First-principles data

PET-OMat-S (machine-learned potential) gives CoNiCu6 (space group P4/mmm) an elastic stiffness coefficient c44 of 88.77 GPa, an isotropic Poisson ratio (VRH) of 0.341, a speed of sound (longitudinal, polycrystalline) of 5.025 km/s, a transverse elastic wave velocity in the polycrystal of 2.468 km/s and a θ_D from the mean sound velocity of 364.9 K.
LDA gives Na2TlNbO4 (space group I-42m) an elastic stiffness coefficient c44 of -3.99 GPa.
PET-OMAD-S (machine-learned potential) gives Sn2Zn2SeTe3 (space group I4/mmm) an elastic stiffness coefficient c44 of 16.90 GPa, an isotropic Poisson ratio (VRH) of 0.308, a speed of sound (longitudinal, polycrystalline) of 3.583 km/s, a transverse elastic wave velocity in the polycrystal of 1.887 km/s and a θ_D from the mean sound velocity of 212.8 K.
PET-OMAD-S (machine-learned potential) predicts that Ba4Ga (space group I4/m) has an elastic stiffness coefficient c44 of 10.19 GPa, an isotropic Poisson ratio (VRH) of 0.199, a speed of sound (longitudinal, polycrystalline) of 2.203 km/s, a transverse elastic wave velocity in the polycrystal of 1.350 km/s and a θ_D from the mean sound velocity of 123.3 K.
PET-OMat-S (machine-learned potential) gives Sc2ZrAs3 (space group I4/mmm) an elastic stiffness coefficient c44 of 37.27 GPa, an isotropic Poisson ratio (VRH) of 0.261, a speed of sound (longitudinal, polycrystalline) of 5.565 km/s, a transverse elastic wave velocity in the polycrystal of 3.163 km/s and a θ_D from the mean sound velocity of 382.3 K.
EAM (force field) gives Pt5Pd3 (space group R-3m) an elastic stiffness coefficient c44 of 57.43 GPa, an isotropic Poisson ratio (VRH) of 0.392, a speed of sound (longitudinal, polycrystalline) of 4.486 km/s, a transverse elastic wave velocity in the polycrystal of 1.895 km/s and a θ_D from the mean sound velocity of 259.7 K.
MACE-MPA-0 (machine-learned potential) gives Ti6IrCo (space group I4/mmm) an elastic stiffness coefficient c44 of 73.98 GPa, an isotropic Poisson ratio (VRH) of 0.340, a speed of sound (longitudinal, polycrystalline) of 5.581 km/s, a transverse elastic wave velocity in the polycrystal of 2.750 km/s and a θ_D from the mean sound velocity of 367.9 K.
PET-OMat-S (machine-learned potential) predicts that Fe9Al2Zn (space group P-3m1) has an elastic stiffness coefficient c44 of 46.72 GPa, an isotropic Poisson ratio (VRH) of 0.328, a speed of sound (longitudinal, polycrystalline) of 5.291 km/s, a transverse elastic wave velocity in the polycrystal of 2.675 km/s and a θ_D from the mean sound velocity of 388.1 K.
MACE-MPA-0 (machine-learned potential) gives NbCr4Al3 (space group P4/mmm) an elastic stiffness coefficient c44 of 84.97 GPa, an isotropic Poisson ratio (VRH) of 0.254, a speed of sound (longitudinal, polycrystalline) of 6.510 km/s, a transverse elastic wave velocity in the polycrystal of 3.737 km/s and a θ_D from the mean sound velocity of 506.6 K.
MACE-MPA-0 (machine-learned potential) predicts that Mn3Ag4In (space group I4/mmm) (remark: not the ground state) has an elastic stiffness coefficient c44 of 50.79 GPa, an isotropic Poisson ratio (VRH) of 0.393, a speed of sound (longitudinal, polycrystalline) of 3.434 km/s, a transverse elastic wave velocity in the polycrystal of 1.440 km/s and a θ_D from the mean sound velocity of 186.8 K.
PET-OMat-S (machine-learned potential) gives MgFePd6 (space group P4/mmm) an elastic stiffness coefficient c44 of 76.45 GPa, an isotropic Poisson ratio (VRH) of 0.338, a speed of sound (longitudinal, polycrystalline) of 4.529 km/s, a transverse elastic wave velocity in the polycrystal of 2.239 km/s and a θ_D from the mean sound velocity of 302.6 K.
MACE-MPA-0 (machine-learned potential) gives CsTlZn2Sb2 (space group P-3m1) an elastic stiffness coefficient c44 of 11.79 GPa, an isotropic Poisson ratio (VRH) of 0.273, a speed of sound (longitudinal, polycrystalline) of 2.772 km/s, a transverse elastic wave velocity in the polycrystal of 1.548 km/s and a θ_D from the mean sound velocity of 158.4 K.
PET-OMAD-S (machine-learned potential) gives Sc5Ag4Zn (space group P4/mmm) an elastic stiffness coefficient c44 of 52.20 GPa, an isotropic Poisson ratio (VRH) of 0.323, a speed of sound (longitudinal, polycrystalline) of 4.507 km/s, a transverse elastic wave velocity in the polycrystal of 2.305 km/s and a θ_D from the mean sound velocity of 287.9 K.
PET-OMat-S (machine-learned potential) gives Mo3Pt2NiSi3 (space group P3m1) an elastic stiffness coefficient c44 of 42.74 GPa, an isotropic Poisson ratio (VRH) of 0.459, a speed of sound (longitudinal, polycrystalline) of 4.487 km/s, a transverse elastic wave velocity in the polycrystal of 1.232 km/s and a θ_D from the mean sound velocity of 164.4 K.
Stillinger-Weber (force field) gives Cd4HgSe2Te3 (space group R3m) an elastic stiffness coefficient c44 of 19.78 GPa, an isotropic Poisson ratio (VRH) of 0.297, a speed of sound (longitudinal, polycrystalline) of 3.460 km/s, a transverse elastic wave velocity in the polycrystal of 1.859 km/s and a θ_D from the mean sound velocity of 195.9 K.
MACE-MPA-0 (machine-learned potential) predicts that CoNiAl (space group I4mm) has an elastic stiffness coefficient c44 of 129.7 GPa, an isotropic Poisson ratio (VRH) of 0.316, a speed of sound (longitudinal, polycrystalline) of 5.993 km/s, a transverse elastic wave velocity in the polycrystal of 3.108 km/s and a θ_D from the mean sound velocity of 458.2 K.